anatase TiO2 (I4_1/amd), Ni_Ti center, charge -2, spin 1, about D2d symmetry, nucleus: Ni with 6 O at 2.01 to 2.09 Å, part of the defect and with the most spin by r2SCAN on HSE06 geometries (remark: transition-metal guests' couplings missed their lab check; the orbital term is left out, and may be large) -> axial ⁶¹Ni hyperfine coupling b (A∥ = a + 2b) 0.18 MHz